Calculations on rock-salt ZrC ((001) biaxial strain, ε = +1.5%) with r2SCAN meta-GGA yield an elastic strain energy of 9.257 meV atom⁻¹ and a mean biaxial stress (tension positive) of 7.298 GPa.
Calculations on face-centered cubic Al (uniaxially strained by -0.5% along [110]) with PET-MAD-S 1.6 (machine-learned potential) yield an elastic strain energy of 0.081 meV atom⁻¹ and a uniaxial stress (+ tensile, − compressive) of -0.357 GPa.
With PET-MAD-S 1.6 (machine-learned potential), we obtain for wurtzite ZnO ((0001) biaxial strain, ε = -2.25%) an elastic strain energy of 8.516 meV atom⁻¹ and a mean biaxial stress (tension positive) of -5.163 GPa.
Calculations on CaZn2P2 (P-3m1) (-1% uniaxial strain along [0001]) with PET-OMat-S (machine-learned potential) yield an elastic strain energy of 0.713 meV atom⁻¹ and a uniaxial stress (+ tensile, − compressive) of -1.126 GPa.
With GFN1-xTB (tight binding), we obtain for fcc Ir ((001) biaxial strain, ε = -1.5%) an elastic strain energy of 8.323 meV atom⁻¹ and a mean biaxial stress (tension positive) of -6.212 GPa.
With GFN1-xTB (tight binding), we obtain for zinc-blende BP (#216) (uniaxially strained by -1.2% along [111]) an elastic strain energy of 1.958 meV atom⁻¹ and a uniaxial stress (+ tensile, − compressive) of -4.412 GPa.
Calculations on B11 ZrAg (P4/nmm) (+3.6% uniaxial strain along [110], other dimensions held) with PET-MAD-S 1.6 (machine-learned potential) yield an elastic strain energy of 13.59 meV atom⁻¹ and a uniaxial stress (+ tensile, − compressive) of 5.805 GPa.
With PET-OMat-S (machine-learned potential), we obtain for β-AlLi (#227) (under biaxial strain of +2% in the (001) plane, other dimensions fixed) an elastic strain energy of 4.124 meV atom⁻¹ and a mean biaxial stress (tension positive) of 1.993 GPa.
Calculations on InSc₂N₃ (#139) (uniaxially strained by +1.2% along [001]) with PET-OMAD-S (machine-learned potential) yield an elastic strain energy of 1.170 meV atom⁻¹ and a uniaxial stress (+ tensile, − compressive) of 2.702 GPa.
With DFT (PBEsol), we obtain for rock-salt SrS (uniaxially strained by +3.6% along [111]) an elastic strain energy of 7.264 meV atom⁻¹ and a uniaxial stress (+ tensile, − compressive) of 2.554 GPa.
With GFN1-xTB (tight binding), we obtain for Al₂GaP₃ (#119) (uniaxially strained by +0.8% along [001]) an elastic strain energy of 0.295 meV atom⁻¹ and a uniaxial stress (+ tensile, − compressive) of 0.547 GPa.
With PET-OMAD-S (machine-learned potential), we obtain for antiperovskite Ca₃NSb (uniaxially strained by +0.8% along [001]) an elastic strain energy of 0.533 meV atom⁻¹ and a uniaxial stress (+ tensile, − compressive) of 0.959 GPa.
Calculations on AlGa₂BN₄ (#111) (under biaxial strain of +2.25% in the (001) plane, other dimensions fixed) with DFT (PBEsol) yield an elastic strain energy of 14.10 meV atom⁻¹ and a mean biaxial stress (tension positive) of 10.62 GPa.
With DFT (PBEsol), we obtain for anduoite (RuAs₂) ((100) biaxial strain, ε = -0.75%) an elastic strain energy of 1.921 meV atom⁻¹ and a mean biaxial stress (tension positive) of -2.392 GPa.
With Vashishta (force field), we obtain for zinc-blende InP (F-43m) (-2.25% uniaxial strain along [001]) an elastic strain energy of 2.385 meV atom⁻¹ and a uniaxial stress (+ tensile, − compressive) of -1.307 GPa.
With DFT (PBEsol), we obtain for Sc2AlN3 (P-3m1) (+1% biaxial strain in the (10-10) plane) an elastic strain energy of 2.944 meV atom⁻¹ and a mean biaxial stress (tension positive) of 4.749 GPa.
Calculations on Al₂BAs₃ (#156) (under +2.4% shear between [11̄00] and [0001]) with PBEsol+D3(BJ) yield an elastic strain energy of 1.325 meV atom⁻¹ and a shear stress of 0.907 GPa.
Calculations on rutile SnO₂ (under biaxial strain of +2.25% in the (001) plane, other dimensions fixed) with PET-MAD-S 1.6 (machine-learned potential) yield an elastic strain energy of 14.73 meV atom⁻¹ and a mean biaxial stress (tension positive) of 8.126 GPa.
With PET-OMat-S (machine-learned potential), we obtain for AlInP₂ (#115) ((100) biaxial strain, ε = +2.4%) an elastic strain energy of 11.85 meV atom⁻¹ and a mean biaxial stress (tension positive) of 3.311 GPa.
With r2SCAN meta-GGA, we obtain for rutile GeO2 (P42/mnm) (-0.5% biaxial strain in the (001) plane) an elastic strain energy of 0.789 meV atom⁻¹ and a mean biaxial stress (tension positive) of -2.233 GPa.
Calculations on 2H-SnS₂ (uniaxially strained by -2.25% along [11̄00]) with SevenNet-l3i5+D3(BJ) (machine-learned potential) yield an elastic strain energy of 3.625 meV atom⁻¹ and a uniaxial stress (+ tensile, − compressive) of -2.295 GPa.
With PET-MAD-S 1.6 (machine-learned potential), we obtain for galena (PbS) (#225) (under biaxial strain of +3% in the (111) plane, other dimensions fixed) an elastic strain energy of 17.37 meV atom⁻¹ and a mean biaxial stress (tension positive) of 3.287 GPa.
Calculations on beta-cristobalite SiO₂ (#122) ((110) biaxial strain, ε = -3%) with PET-OMAD-S (machine-learned potential) yield an elastic strain energy of 6.783 meV atom⁻¹ and a mean biaxial stress (tension positive) of -2.454 GPa.
With DFT (PBE), we obtain for diamond (C) ((001) biaxial strain, ε = +0.8%) an elastic strain energy of 2.577 meV atom⁻¹ and a mean biaxial stress (tension positive) of 8.912 GPa.